First-principles data

At the HSE06 on r2SCAN geometries level, an O atom (bonded to 4 In; 3.21 Å from the defect) at an O vacancy holding one H (charge -1; as H on metal; the missing O was bonded to 3 In and 1 Zn; nearest metals Zn at 1.8 Å, In at 1.8 Å, In at 2.2 Å, Zn at 2.9 Å and In at 3.2 Å) in amorphous InZnO_x (In/Zn = 2/1) (remark: such values missed their lab check; a learned potential made the glass; it may ionize in a larger cell; metals trap two of the electrons, and in HSE06 such forms are almost never as stable as charge +1) shows a ¹⁷O quadrupolar coupling constant C_Q of -2.29 MHz.
At the LAK on r2SCAN geometries level, an O atom (bonded to 2 In and 1 Zn; 3.60 Å from the defect) at an O vacancy (charge +2; the missing O was bonded to 3 In and 1 Ga; nearest metals Ga at 2.2 Å, In at 2.2 Å, In at 2.3 Å, In at 2.6 Å and Ga at 3.4 Å) in amorphous InGaZnO4 (remark: such values missed their lab check; a learned potential made the glass) shows a ¹⁷O quadrupolar coupling constant C_Q of 3.47 MHz.